Simulation summary

* ZrSn$_{3}$Te$_{8}$ (R$\bar{3}$m, rhombohedral): DFT (PBE) (remark: doubtful: it includes the strain energy of another functional's geometry) ΔH$_{f}$ -0.23 eV/atom
* Ca$_{2}$NiGaGe$_{2}$ (Pnnm, orthorhombic): DFT (PBE) largest atomic spin magnetic moment 0.000 μ_B
* K$_{2}$Hg$_{2}$BiSb (P$\bar{6}$m2, hexagonal): PBE+D3 (remark: doubtful: it relaxed to a cell whose proportions differ from the given one's by over 8%) atomic volume 33.7 Å³/atom
* AlBNAs (R3m), at 2 GPa: DFT (r2SCAN) atomic volume 12.6 Å³/atom
* B2 RuAl, +3% biaxial strain in the (001) plane, other dimensions held: DFT (PBEsol) mean density of states in a window of roughly ±0.2 eV centred on E$_{F}$ 0.834 states/eV per atom, average band velocity magnitude at E$_{F}$ 5.318 10⁵ m/s, strain energy E$_{s}$ 33.73 meV atom⁻¹, average in-plane normal stress (+ tensile, − compressive) 12.89 GPa
* TiTa (Cmmm, orthorhombic), -2.4% uniaxial strain along [100]: CHGNet 0.3.0 (machine-learned potential) strain energy E$_{s}$ 1.232 meV atom⁻¹, applied uniaxial stress (σ > 0 for tension) -1.044 GPa
* BiSbSe$_{3}$, two-dimensional crystal: DFT (PBE) EA 5.05 eV
* FeSe (Pnma, orthorhombic): DFT (LDA) (remark: doubtful: it includes the strain energy of another functional's geometry) ΔE (vs. P63/mmc phase) -78.19 meV atom⁻¹
* TaNbAsP (Imm2, orthorhombic), +2% uniaxial strain along [100]: PW91 average band velocity magnitude at E$_{F}$ 3.139 10⁵ m/s
* ZrGeO$_{4}$ (Cmmm, orthorhombic): PBEsol0 theoretical minimum direct band gap 3.746 eV
* Ag (Fm-3m), at 3 GPa: WC mean density of states in a window of roughly ±0.2 eV centred on E$_{F}$ 0.259 states/eV per atom, average band velocity magnitude at E$_{F}$ 14.32 10⁵ m/s
* ordered Zr$_{0.5}$Ti$_{0.5}$Ge (P$\bar{6}$m2, hexagonal), started as P3m1: DFT (r2SCAN) ΔH$_{f}$ -0.70 eV/atom